Crystal & Symmetry & Theory & Result \\
\hline
Zn$_3$Be$_{14}$Cu$_6$Sc$_6$ & R-3m & r²SCAN & volume per atom 12.2 Å^3/atom \\
KBaHgSeSF & Pmmn & r2SCAN+rVV10 & theoretical density 5.50 g cm⁻³; decomposition energy (negative if stable) 49 meV atom⁻¹; cohesive energy E$_c$ 3.65 eV/atom \\